First-principles data

[MS2] tetragonal TiHfSi2O8 (I-4m2, tetragonal), neutral Hf antisite on the Si site (site 2 of 2), 36 atoms per supercell, pure elements as reference (remark: doubtful: it includes the strain energy of another functional's geometry): defect formation energy = 1.1 eV